Computed values

compound, system, method, remark, thermochemical threshold at 0 K [eV]
dissociative ionization of gas-phase HfH2F by electron impact to give HfH2⁺ + F + 2e⁻, -, ωB97M-V//ωB97X-D3(BJ), not checked against measurements; a structure keeps a stray imaginary mode, 14.10
gas-phase dissociative ionization e⁻ + SiMe3(OiPr) → SiMe3⁺ + OiPr + 2 e⁻, -, ωB97M-V//ωB97X-D3(BJ), not checked against measurements, 11.21
gas-phase dissociative electron attachment e⁻ + GaCl3(NCMe) → GaCl2(NCMe)⁻ (as loosely held pieces) + Cl, NCMe: acetonitrile, ωB97M-V//ωB97X-D3(BJ), not checked against measurements, 1.35
gas-phase dissociative electron attachment e⁻ + SiMe3(SH) → SiMe3⁻ + SH, -, ωB97M-V//ωB97X-D3(BJ), not checked against measurements, 3.20
gas-phase dissociative electron attachment e⁻ + MgH(OiPr) → MgH + OiPr⁻, -, ωB97M-V//ωB97X-D3(BJ), not checked against measurements, 2.51
the gas-phase dissociative electron attachment e⁻ + IrCp(NCMe) → IrCp⁻ + MeCN, NCMe: acetonitrile, PBE0-D3(BJ)//ωB97X-D3(BJ), not checked against measurements, 0.80
the gas-phase dissociative electron attachment e⁻ + TaCl3(OiPr) → TaCl3 + OiPr⁻, -, ωB97M-V//ωB97X-D3(BJ), not checked against measurements; a ground state's spin is unsure; spin-contaminated, 2.82
the gas-phase dissociative ionization e⁻ + MoCl4(OtBu) → MoCl4⁺ + OtBu + 2 e⁻, -, r2SCAN-D4//ωB97X-D3(BJ), not checked against measurements, 11.12
dissociative ionization of gas-phase MoF2(NH2) by electron impact to give MoF(NH2)⁺ + F + 2e⁻, -, CCSD(T)//ωB97X-D3(BJ), not checked against measurements, 13.21
electron-induced dipolar dissociation of gaseous MoO2ClBr into Cl⁻ and MoO2Br⁺, -, PBE0-D3(BJ)//ωB97X-D3(BJ), not checked against measurements, 9.90
gas-phase ion-pair formation e⁻ + SnH2(NMe3) → SnH2⁻ + NMe3⁺ + e⁻, -, B2GP-PLYP-D3(BJ)//ωB97X-D3(BJ), not checked against measurements, 7.70
the gas-phase dissociative electron attachment e⁻ + MgCp(SH) → Mg(SH) + Cp⁻, -, CCSD(T)//ωB97X-D3(BJ), not checked against measurements, 1.86
the gas-phase dissociative electron attachment e⁻ + CoF(CO)2 → CoF(CO)⁻ + CO, -, B2GP-PLYP-D3(BJ)//ωB97X-D3(BJ), not checked against measurements; spin-contaminated, -0.25
gas-phase ion-pair formation e⁻ + SiH2(py) → SiH(py)⁺ + H⁻ + e⁻, py: pyridine, CCSD(T)//ωB97X-D3(BJ), not checked against measurements, 8.25
gas-phase dissociative ionization e⁻ + ZnEt2(OH2) → ZnEt2⁺ + H2O + 2 e⁻, -, r2SCAN-D4//ωB97X-D3(BJ), not checked against measurements, 8.05
reaction Si(OH)4(g) + e⁻ → Si(OH)3⁺(g) + OH(g) + 2e⁻, -, ωB97M-V//ωB97X-D3(BJ), not checked against measurements, 12.50
dissociative electron attachment to gas-phase PtBr2(CO) yielding Br⁻ and PtBr(CO), -, CCSD(T)//ωB97X-D3(BJ), not checked against measurements, -1.07
reaction IrClBr2(g) + e⁻ → IrClBr⁻(g) + Br(g), -, ωB97M-V//ωB97X-D3(BJ), not checked against measurements, -1.30
gas-phase dissociative electron attachment e⁻ + SeMeCl → SeCl⁻ + CH3, -, B2GP-PLYP-D3(BJ)//ωB97X-D3(BJ), not checked against measurements, 0.16
gas-phase dissociative electron attachment e⁻ + RhCp(SMe2) → Rh(SMe2) + Cp⁻, -, B2GP-PLYP-D3(BJ)//ωB97X-D3(BJ), not checked against measurements; a ground state's spin is unsure, 1.39
gas-phase dissociative ionization e⁻ + MoCl3(PMe3)2 → MoCl3(PMe3) + PMe3⁺ + 2 e⁻, -, r2SCAN-D4//ωB97X-D3(BJ), not checked against measurements; a ground state's spin is unsure, 8.99
dissociative attachment of a free electron to an isolated AuS molecule to form Au⁻ and S, -, r2SCAN-D4//ωB97X-D3(BJ), "not checked against measurements; includes a large, rough spin-orbit shift", 0.77
ionizing electron–BF2(OH2) collision producing BF2 + H2O⁺ + 2e in the gas phase, -, r2SCAN-D4//ωB97X-D3(BJ), not checked against measurements, 12.65
gas-phase ion-pair formation e⁻ + HfF3(NMe2) → HfF2(NMe2)⁺ + F⁻ + e⁻, -, ωB97M-V//ωB97X-D3(BJ), not checked against measurements, 10.37